Calculated properties

crystal & symmetry & theory & result & measured \\
\hline
Ga$_2$GeAs & #115 & r2SCAN meta-GGA & total magnetic moment per atom 0.00 μB/atom & - \\
Ti$_2$O$_3$ & #61 & r2SCAN+U with independent particles and r2SCAN+U's gap & spread of the absorption onset energy E$_{onset}$ between polarisations 0.05 eV; electronic contribution to the relative permittivity at the independent-particle level 6.84; optical absorption coefficient α at 589 nm 22.17 per μm; theoretical maximum solar cell efficiency for a film 30 nm thick 16.4 % & Ti2O3 (R-3c): electronic permittivity = 31.2 (in the basal plane, IR reflectance oscillator fit) \\
Sr2Ru3O8 & C2/m & r2SCAN meta-GGA & total magnetic moment per atom 0.00 μB/atom & - \\
PtSiS & Pbca & r2SCAN+rVV10 & B$_0$ 159 GPa & - \\
La2Dy3Ge4 & P21/c & r2SCAN meta-GGA & minimum over directions of the r2SCAN phonon-limited resistivity ρ at 300 K 180.53 μΩ·cm & - \\
valentinite (Sb$_2$O$_3$) & - & r2SCAN+rVV10 & total magnetic moment per atom 0.00 μB/atom & - \\
Ba3Al6Si2O16 & P1 & r2SCAN meta-GGA & density 3.60 g/cm³; ΔE vs. competing phases 40 meV/atom; crystal binding energy relative to isolated atoms 6.31 eV atom⁻¹ & - \\
Li3Pt4Ge & I4/mmm & r2SCAN meta-GGA & enthalpy of formation -0.64 eV atom⁻¹ & - \\